At the r2SCAN+rVV10 level, Rb₃Mg₂HgCl₉ (P3̄m1, no. 164) shows a mh* (ab plane) of 2.1 m_e and a hole effective mass along the c axis of 10 m_e.
At the r²SCAN level, CoRh2Ir (I4/mmm) shows a Co 3d contribution to N(EF) in states per eV per Co atom of 1.17, a Rh 4d contribution to N(EF) in states per eV per Rh atom of 0.74 and an Ir 5d contribution to N(EF) in states per eV per Ir atom of 0.62.
According to r²SCAN, MgAg2ZnGa2 (P21/m) has an EFG Vzz (Mg) of 2.05 ×10²¹ V/m², a η of the EFG at Mg of 0.06, an absolute value of the nuclear quadrupole coupling constant of magnesium of 9.89 MHz, a highest Mg NQR frequency of 2.96 MHz, an EFG Vzz (Zn) of -3.65 ×10²¹ V/m² and a η of the EFG at Zn of 0.80.
According to r²SCAN, NiPd₆In₅ (Immm, no. 71) has a Ni 3d contribution to N(EF) in states per eV per Ni atom of 1.19, a Pd 4d contribution to N(EF) in states per eV per Pd atom of 0.21, an In 5s contribution to N(EF) in states per eV per In atom of 0.078 and an In 5p contribution to N(EF) in states per eV per In atom of 0.29.
According to r²SCAN, Cu₆FeGeS₈ (F4̄3m, no. 216) has an elastic shear modulus of 28.2 GPa, a modulus of elasticity of 76.2 GPa, a transverse contraction ratio of 0.35, a calculated density of 4.46 g cm⁻³, a bulk modulus of 84.5 GPa and a universal anisotropy index A^U of 0.66.
According to r2SCAN+U, Al₄VO₇ (Cmcm, no. 63) has a conduction-band effective mass along b of 0.43 m_e, an electron m* (∥ a) of 0.49 m_e and an effective mass of electrons along the crystallographic c axis of 0.52 m_e.
According to r²SCAN, AgInTeS₄ (Imma, no. 74) has an occupied Te 5s band center relative to the valence band maximum of -11.07 eV, a 5p-projected electron count per Te site in the occupied bands of 3.0, a 3p-projected electron count per S site in the occupied bands of 4.7 and an occupied S 3p band center relative to the valence band maximum of -2.70 eV.
At the r²SCAN level, the 119Sn Mössbauer effect in half-Heusler titanium nickel tin shows a Sn isomer shift relative to CaSnO₃ or SnO₂ of 1.50 mm/s and a quadrupole splitting ΔEQ of Sn of 0.00 mm/s.
At the r2SCAN+rVV10 level, Ba₆TeS₅ (C2/m, no. 12) shows an electron band mass of 0.44 m_e.
According to r2SCAN+U+rVV10 shifted to the HSE06 gap, KMnSn2Cl8 (P-1) has a n (λ = 589 nm, E at 20° to a) of 1.87, a principal refractive index at 589 nm (axis inclined 35° to c) of 2.02 and a RI at 589 nm (vibration direction 20° from b) of 2.30.
At the r2SCAN+rVV10 level, Rb₃Mg₂CdCl₉ (P3̄m1, no. 164) shows an energy above the hull (EAH) of 10 meV per atom, a cohesion energy of 3.42 eV per atom and a calculated density of 3.18 g cm⁻³.
At the r²SCAN level, RbK₆NaO (P1, no. 1) shows a (ρλ)_max (worst transport axis) of 38.5 ×10⁻¹⁶ Ω m².
At the r²SCAN level, Ta5FeRu6 (Immm) shows a 5d-projected electron count per Ta site in the occupied bands of 3.8, a mean energy of the filled tantalum 5d states measured from the Fermi level of -3.52 eV, a 3d-projected electron count per Fe site in the occupied bands of 6.6, a mean energy of the filled iron 3d states measured from the Fermi level of -2.97 eV, a 4d-projected electron count per Ru site in the occupied bands of 7.3 and a mean energy of the filled ruthenium 4d states measured from the Fermi level of -3.27 eV.
According to HSE06, Rb₂MoBr₅Cl (Fmm2, no. 42) has a calculated Eg^dir of 1.29 eV.
At the r²SCAN level, TiCuP (Pnma) shows an abs. cross section per particle volume (small sphere in water, 400–700 nm) of 14 μm²/μm³ and an abs. cross section per particle volume (small sphere in water, 700–1350 nm) of 5.6 μm²/μm³.
At the r2SCAN+U level, Ba₂CeUO₆ (I4/m, no. 87) shows a conduction-band density-of-states effective mass of 3.6 m_e, a conduction band effective density of states Nc at room temperature of 1.7e+20 cm^-3, a ΔE to next CB (same spin) of 0.11 eV, an energy separation to the opposite-spin conduction band minimum of 0.11 eV, a m*_DOS,h of 32 m_e and an effective density of states in the valence band at room temperature of 4.6e+21 cm^-3.
At the r2SCAN+rVV10 shifted to the HSE06 gap level, anti-K2NiF4-type K₄OBr₂ shows a n⊥c (λ = 589 nm) of 1.66 and a refractive index for 589 nm light polarised parallel to the c-axis of 1.67.
According to r²SCAN, Ni₂Pt (Cm, no. 8) has a magnetisation μ0M of 0.62 T and an electron spin polarisation at εF of -67 %.
According to r²SCAN, Ba₃InZr₂O₉ (P3̄m1, no. 164) has a 5p-projected electron count per Ba site in the occupied bands of 5.9, a mean energy of the filled barium 5p states measured from the Fermi level of -10.53 eV, a 5s-projected electron count per In site in the occupied bands of 0.5, a mean energy of the filled indium 5s states measured from the Fermi level of -4.73 eV, a 5p-projected electron count per In site in the occupied bands of 0.7 and a mean energy of the filled indium 5p states measured from the Fermi level of -2.85 eV.
At the HSE06 level, RaCrS₂ (P4/nmm, no. 129) shows a calculated Eg^dir of 1.16 eV.
At the r2SCAN shifted to the HSE06 gap level, CaCuMg14O16 (P4/mmm) shows a zero-frequency electronic refractive index of 1.76, an ε∞ of 3.10, an index of refraction at 589 nm of 1.84, a long-wavelength Δn of 0.227, a 589 nm birefringence of 0.383 and a photon energy at which the direct absorption coefficient reaches 1 μm⁻¹ of 3.12 eV.
At the r²SCAN level, Ca2Nb2O7 (P-1) shows a ⟨V_Bader⟩(Ca) of 12.3 Å³, a ⟨V_Bader⟩(Nb) of 11.0 Å³ and a ⟨V_Bader⟩(O) of 16.6 Å³.
According to r²SCAN, Zr₂OS₃ (C2/m, no. 12) has a splitting of the top two valence bands of 0.75 eV.
At the r²SCAN level, Pd₃ZnB (Cmmm, no. 65) shows an interband part of Im ε(ω) at a photon energy of 0.5 eV of 40, an interband part of Im ε(ω) at a photon energy of 0.75 eV of 29, an interband part of Im ε(ω) at a photon energy of 1 eV of 25, an interband part of Im ε(ω) at a photon energy of 1.25 eV of 24, an interband part of Im ε(ω) at a photon energy of 1.5 eV of 18 and an interband part of Im ε(ω) at a photon energy of 2 eV of 19.
According to r2SCAN+rVV10, Sr₂OIF (Cmme, no. 67) has an elastic shear modulus of 16.2 GPa, a modulus of elasticity of 41.7 GPa, a transverse contraction ratio of 0.29, a calculated density of 4.62 g cm⁻³, a bulk modulus of 31.3 GPa and a universal anisotropy index A^U of 1.9.
At the r²SCAN level, PuGa₄ (Imma, no. 74) shows a reflectivity (450 nm) of 67 %, a reflectivity (550 nm) of 67 %, a reflectivity (633 nm) of 67 % and a reflectivity (650 nm) of 67 %.
According to r²SCAN, ScAlCO (R3̄m, no. 166) has an electron band mass of 0.52 m_e.
At the r²SCAN level, Co7Pd (P-6m2) shows a volume per atom of 11.3 Å³ per atom.
According to r²SCAN, Ti₄Cu₃Au (P4mm, no. 99) has an avg. Im ε_inter for λ from 800 to 2500 nm of 24.
At the r2SCAN+rVV10 level, C₂₂H₂₄N₂NiO₈ (P1̄, no. 2) shows an absolute value of the nuclear quadrupole coupling constant of nickel of 9.63 MHz and a highest Ni NQR frequency of 5.42 MHz.
According to r²SCAN, Y₃Ni₃Ga₈ (Cm, no. 8) has an ωp of 3.49 eV, a Fermi velocity vF (rms) of 4.27 ×10⁵ m/s, a figure of merit ρ0λ of 18.1 ×10⁻¹⁶ Ω m², a minimum plasma frequency of 2.44 eV, a max. plasma freq. of 4.55 eV and a product of resistivity and electron mean free path along the most favourable axis of 11.0 ×10⁻¹⁶ Ω m².
According to r2SCAN+rVV10, GdAtCl₂ (C2/m, no. 12) has an occupied Cl 3p band center relative to the valence band maximum of -2.75 eV.